{"formula": "ScZrCH", "sg": "P3m1", "case": "face: (0 0 1)", "xc": "a learned potential, on slabs that it relaxed and DFT didn't", "weighted surface energy ⟨γ⟩ from the Wulff construction (slabs optimised with an ML potential, not with DFT) [J m⁻²]": 1.56, "surface area share of the dominant form in the equilibrium morphology (slabs relaxed by ML potential, not DFT) [%]": 72, "Wulff shape flatness (MLIP-relaxed slabs, no DFT relaxation)": 1.35, "Wulff shape elongation (MLIP-relaxed slabs, no DFT relaxation)": 1, "sphericity Ψ of the Wulff construction from slabs optimized with a machine-learned interatomic potential and not with DFT": 0.84, "relative area of the {001} form in the equilibrium morphology (slabs optimised with a machine-learning force field, not by DFT) [%]": 27}
{"formula": "SmNiSb2", "sg": "P4/nmm", "xc": "DFT (r2SCAN)", "V/N [Å^3/atom]": 23.0}